First-principles data

Ba2CePoO6 (space group R-3) | r²SCAN shifted to the HSE06 gap | long-wavelength refractive index 2.22 | clamped-ion dielectric permittivity ε(∞) 4.93 | refractive index at 589 nm 2.33 | birefringence in the long-wavelength limit 0.032 | birefringence at a wavelength of 589 nm 0.031 | Abbe number Vd 13
Cu2FeSiS4 (space group No. 121) | r²SCAN shifted to the HSE06 gap | long-wavelength refractive index 2.54 | clamped-ion dielectric permittivity ε(∞) 6.46 | refractive index at 589 nm 2.73 | birefringence in the long-wavelength limit 0.070 | birefringence at a wavelength of 589 nm 0.097 | direct optical absorption onset E_onset at 1 μm⁻¹ 2.77 eV
V2S3 (space group No. 11) | r²SCAN shifted to the HSE06 gap | long-wavelength refractive index 3.44 | clamped-ion dielectric permittivity ε(∞) 11.8 | refractive index at 589 nm 3.92 | birefringence in the long-wavelength limit 0.219 | birefringence at a wavelength of 589 nm 1.394 | direct optical absorption onset E_onset at 1 μm⁻¹ 1.29 eV
C19H11NO3 (space group No. 2) | r²SCAN+rVV10 shifted to the HSE06 gap | long-wavelength refractive index 1.95 | clamped-ion dielectric permittivity ε(∞) 3.81 | refractive index at 589 nm 2.08 | birefringence in the long-wavelength limit 0.617 | birefringence at a wavelength of 589 nm 0.771 | Abbe number Vd 7.5
Li2TlRhF6 (space group C2/c) | r²SCAN shifted to the HSE06 gap | long-wavelength refractive index 1.67 | clamped-ion dielectric permittivity ε(∞) 2.79 | refractive index at 589 nm 1.69 | birefringence in the long-wavelength limit 0.069 | birefringence at a wavelength of 589 nm 0.078 | Abbe number Vd 39
BaSr3F8 (space group No. 221) | r²SCAN shifted to the HSE06 gap | long-wavelength refractive index 1.47 | clamped-ion dielectric permittivity ε(∞) 2.17 | refractive index at 589 nm 1.48 | Abbe number Vd 100 | direct optical absorption onset E_onset at 1 μm⁻¹ 8.95 eV | calculated absorption onset energy minus bandgap 0.32 eV
Li3TaO4 (space group No. 139) | r²SCAN shifted to the HSE06 gap | long-wavelength refractive index 1.99 | clamped-ion dielectric permittivity ε(∞) 3.97 | refractive index at 589 nm 2.04 | birefringence in the long-wavelength limit 0.178 | birefringence at a wavelength of 589 nm 0.191 | Abbe number Vd 33
C16H13NO3S2 (space group No. 4) | r²SCAN+rVV10 shifted to the HSE06 gap | long-wavelength refractive index 1.88 | clamped-ion dielectric permittivity ε(∞) 3.53 | refractive index at 589 nm 1.96 | birefringence in the long-wavelength limit 0.125 | birefringence at a wavelength of 589 nm 0.182 | Abbe number Vd 13
C18H8F2S2 (space group No. 14) | r²SCAN+rVV10 shifted to the HSE06 gap | long-wavelength refractive index 2.03 | clamped-ion dielectric permittivity ε(∞) 4.13 | refractive index at 589 nm 2.16 | birefringence in the long-wavelength limit 0.466 | birefringence at a wavelength of 589 nm 0.578 | Abbe number Vd 9.3
RbTl2In3Br6 (space group C2/m) | r²SCAN+rVV10 shifted to the HSE06 gap | long-wavelength refractive index 2.19 | clamped-ion dielectric permittivity ε(∞) 4.79 | refractive index at 589 nm 2.36 | birefringence in the long-wavelength limit 0.005 | birefringence at a wavelength of 589 nm 0.016 | direct optical absorption onset E_onset at 1 μm⁻¹ 2.57 eV
NpHICl (space group No. 160) | r²SCAN+rVV10 shifted to the HSE06 gap | long-wavelength refractive index 2.11 | clamped-ion dielectric permittivity ε(∞) 4.47 | refractive index at 589 nm 2.18 | birefringence in the long-wavelength limit 0.075 | birefringence at a wavelength of 589 nm 0.094 | Abbe number Vd 22
C6H8Cl2N2O2Zn (space group Pc) | r²SCAN+rVV10 shifted to the HSE06 gap | long-wavelength refractive index 1.66 | clamped-ion dielectric permittivity ε(∞) 2.74 | refractive index at 589 nm 1.68 | birefringence in the long-wavelength limit 0.157 | birefringence at a wavelength of 589 nm 0.168 | Abbe number Vd 42
C12H20Cl2CuN4O12 (space group No. 2) | r²SCAN+rVV10 shifted to the HSE06 gap | long-wavelength refractive index 1.63 | clamped-ion dielectric permittivity ε(∞) 2.65 | refractive index at 589 nm 1.64 | birefringence in the long-wavelength limit 0.138 | birefringence at a wavelength of 589 nm 0.150 | Abbe number Vd 49
Ti2Ru3Sb2 (space group No. 160) | r²SCAN shifted to the HSE06 gap | long-wavelength refractive index 4.64 | clamped-ion dielectric permittivity ε(∞) 21.5 | refractive index at 589 nm 6.78 | birefringence in the long-wavelength limit 0.044 | birefringence at a wavelength of 589 nm 0.186 | direct optical absorption onset E_onset at 1 μm⁻¹ 1.44 eV
KVBrCl6 (space group No. 5) | r²SCAN+rVV10 shifted to the HSE06 gap | long-wavelength refractive index 1.93 | clamped-ion dielectric permittivity ε(∞) 3.72 | refractive index at 589 nm 2.04 | birefringence in the long-wavelength limit 0.440 | birefringence at a wavelength of 589 nm 0.510 | direct optical absorption onset E_onset at 1 μm⁻¹ 2.38 eV
Na2SrZnAs2 (space group No. 26) | r²SCAN shifted to the HSE06 gap | long-wavelength refractive index 3.07 | clamped-ion dielectric permittivity ε(∞) 9.43 | refractive index at 589 nm 3.53 | birefringence in the long-wavelength limit 0.105 | birefringence at a wavelength of 589 nm 0.323 | direct optical absorption onset E_onset at 1 μm⁻¹ 0.85 eV
SnTe2 (space group No. 122) | r²SCAN+rVV10 shifted to the HSE06 gap | long-wavelength refractive index 3.21 | clamped-ion dielectric permittivity ε(∞) 10.3 | refractive index at 589 nm 4.07 | birefringence in the long-wavelength limit 0.021 | birefringence at a wavelength of 589 nm 1.379 | direct optical absorption onset E_onset at 1 μm⁻¹ 1.65 eV
Co3B7O13Br (space group No. 22) | r²SCAN+U shifted to the HSE06 gap | long-wavelength refractive index 1.80 | clamped-ion dielectric permittivity ε(∞) 3.22 | refractive index at 589 nm 1.82 | birefringence in the long-wavelength limit 0.002 | birefringence at a wavelength of 589 nm 0.001 | Abbe number Vd 48
C4H7NO6P2S2 (space group No. 2) | r²SCAN+rVV10 shifted to the HSE06 gap | long-wavelength refractive index 1.79 | clamped-ion dielectric permittivity ε(∞) 3.22 | refractive index at 589 nm 1.84 | birefringence in the long-wavelength limit 0.279 | birefringence at a wavelength of 589 nm 0.330 | Abbe number Vd 25
SrMg30CoO32 (space group No. 123) | r²SCAN+U shifted to the HSE06 gap | long-wavelength refractive index 1.70 | clamped-ion dielectric permittivity ε(∞) 2.90 | refractive index at 589 nm 1.72 | birefringence in the long-wavelength limit 0.004 | birefringence at a wavelength of 589 nm 0.005 | Abbe number Vd 64
KZnCrF6 (space group No. 163) | r²SCAN+U shifted to the HSE06 gap | long-wavelength refractive index 1.44 | clamped-ion dielectric permittivity ε(∞) 2.06 | refractive index at 589 nm 1.44 | birefringence in the long-wavelength limit 0.021 | birefringence at a wavelength of 589 nm 0.022 | Abbe number Vd 76
LiClO2 (space group No. 138) | r²SCAN+rVV10 shifted to the HSE06 gap | long-wavelength refractive index 1.66 | clamped-ion dielectric permittivity ε(∞) 2.77 | refractive index at 589 nm 1.68 | birefringence in the long-wavelength limit 0.069 | birefringence at a wavelength of 589 nm 0.074 | Abbe number Vd 46
C16H17BrN2O4 (space group No. 2) | r²SCAN+rVV10 shifted to the HSE06 gap | long-wavelength refractive index 1.78 | clamped-ion dielectric permittivity ε(∞) 3.18 | refractive index at 589 nm 1.86 | birefringence in the long-wavelength limit 0.302 | birefringence at a wavelength of 589 nm 0.420 | Abbe number Vd 12
NaCdAuTe2 (space group No. 49) | r²SCAN+rVV10 shifted to the HSE06 gap | long-wavelength refractive index 2.75 | clamped-ion dielectric permittivity ε(∞) 7.55 | refractive index at 589 nm 3.12 | birefringence in the long-wavelength limit 0.373 | birefringence at a wavelength of 589 nm 0.558 | direct optical absorption onset E_onset at 1 μm⁻¹ 2.47 eV